Calculated properties

compound; space group; system; theory; volume [Å³/atom]
Mg2ZrTiO6; R3; 1 + 1 superlattice; HSE06; 10.8